Calculated properties

hafnium tin platinum sulfide HfSnPt2S8 in C2/m | r2SCAN | energy relative to the C2/m order with 67% unlike pairs: 0.070 meV/atom
cesium silver gold selenide CsAgAu2Se2 in P-1 | HSE06 | energy relative to the C2/m order with 67% unlike pairs: -0.495 meV/atom
rubidium silver gold sulfide RbAg2AuS2 in C2/m, C2/m ordering, 33% unlike pairs | HSE06 | energy relative to the C2/m order with 67% unlike pairs: 6.827 meV/atom